Calculated properties

[r²SCAN on r²SCAN+rVV10 geometries] Ru(0001), with a quarter layer of O in hcp hollows (2×2), surface Ru atom (bonded to O and 9 Ru; 1.1 Å below the surface's top heavy atom; one of 12 alike): Ru Bader charge (ground state) = 0.22 e, Q_Bader of Ru (final state, incl. core-hole charge) = -0.09 e